Calculated properties

Task: estimate the r²SCAN+rVV10 result for amorphous In0.53Zn0.4Ge0.07O1.33 (remark: a learned potential made the glass).
Answer: density 6.338 g/cm³, Young's modulus 97.9 GPa, mean coordination of the cations 5.03, mean bond length 2.078 Å and formation energy -1.70 eV/atom